compound; space group; system; method; remark; result; observed
ZrTi5C6; C2/m, #12; N_C (site 1 of 2), 1 in every 18 substituted; r2SCAN; -; substitutional energy -2.20 eV; -
Ba2ZnPAs; P21/m; -; PBEsol; -; bulk modulus B_0 31 GPa; -
β-Nb2C; P-31m, #162; Rh_Nb, 1 in every 18 substituted; r2SCAN+SOC; -; DOS near E_F (about ±0.4 eV) 0.425 states/eV per atom; -
HfS3; P21/m, #11; -; DD-r2SCANH; -; "computed largest gap near E_F 2.273 eV; computed occupied-unoccupied gap 2.273 eV"; optical gap = 2.8 eV (ZrSe3 type, optical absorption)
FePd2Cu (100); I4/mmm, #139; slab thickness = 3.9 Å; PBEsol; -; "average nearest-neighbour interatomic distance 2.530 Å; film thickness measured between the outermost atomic centers 1.986 Å; minimum nearest-neighbour distance 2.519 Å"; -
Zr4InGe; P4/mcc, #124; Cd_In, 25% Cd substitution; HSE06; -; DOS near E_F (about ±0.4 eV) 0.673 states/eV per atom; -
HfTi2Ru4Al; Pmmm, #47; -; r2SCAN; -; bulk modulus B_0 222 GPa; -
Ir2CoZn (11-20); R3m, #160; slab thickness = 5.4 Å; HSE06; -; "DOS near E_F (about ±0.2 eV) 0.395 states/eV per atom; spin polarization near the Fermi level -25.58 %; largest single-site spin moment (m_max) 2.327 Bohr magnetons"; -
Mo2P3As; Cm, #8; -; PET-OMAD-S (machine-learned potential); -; formation energy per atom -0.54 eV atom⁻¹; -
CaMg5As4; P-3m1, #164; -; PBEsol+D3(BJ); -; effective mass of electrons 0.33 m₀; -
SrMgLaIn; -; (110) film, approx. thickness 14 Å, Hg instead of the outermost In; HSE06; -; DOS near E_F (about ±0.2 eV) 0.753 states/eV per atom; -
WPt; Pmma; -; EAM (force field); -; mean atomic volume 16.8 A^3/atom; -
La3Pd4Zn4; C2/m, #12; Li_Pd (next to 3 La and 6 Zn), 1 in every 12 substituted; r2SCAN+SOC; doubtful: it includes the strain energy of another functional's geometry; substitutional energy 1.54 eV; -
VNiP; P-62m; -; HISS; -; DOS near E_F (about ±0.4 eV) 0.299 states/eV per atom; -
FePtPdNi; R3m; (11-20) surface, 6.7 Å film; r2SCAN; -; electron work function 4.51 eV; -
CuZnBi; Cmcm, #63; -; HSE06+D3(BJ); doubtful: it includes the strain energy of another functional's geometry; formation energy per atom 0.03 eV atom⁻¹; -
Ta2W2C3Si (010); C2/m, #12; slab thickness = 7.7 Å; HSE06; -; DOS near E_F (about ±0.2 eV) 0.288 states/eV per atom; -
Y4ScAu5 (110); P4/mmm, #123; slab thickness = 9.9 Å; HSE06; doubtful; DOS near E_F (about ±0.2 eV) 0.783 states/eV per atom; -
SrRhGa (100); P4/nmm, #129; slab thickness = 4.4 Å; PBEsol; -; electron work function 3.18 eV; -
CoPtNi3; R3m, #160; -; PET-OMat-S (machine-learned potential); without LO-TO splitting; highest-frequency Γ mode without LO–TO splitting 280 1/cm; -
orthorhombic perovskite ScAlO3; -; Se_O (site 2 of 2), 1 in every 24 substituted; PBEsol; doubtful: the cell isn't fully relaxed; "computed largest gap near E_F 3.560 eV; computed occupied-unoccupied gap 3.560 eV"; -
NiPtBi2 (11-20); P-3m1, #164; slab thickness = 4.3 Å; r2SCAN+rVV10; doubtful; electron work function 3.84 eV; -
BaLaMg5Si3; Imm2, #44; -; MACE-MPA-0 (machine-learned potential); -; bulk modulus B_0 48 GPa; -
RhPdBi4 (101); P4/mmm, #123; slab thickness = 15.4 Å; PBEsol; -; surface energy γ 0.69 J/m²; -